F6NiTc [R-3] | r2SCAN+U | formation energy from the elements: -2.4 eV per atom
AgAsEu [P6_3/mmc] | PBE | formation energy from the elements: -0.8 eV per atom